DFT results

Within PBEsol, a stepped V(110) surface with a single Au adatom at a close-packed step is found to have a nearest-neighbour distance to V at the foot of the step of 2.56 Å, a q$_{Bader}$ at the step foot of -0.93 e and a size of the Hirshfeld local spin moment at the step foot of 0.00 Bohr magnetons.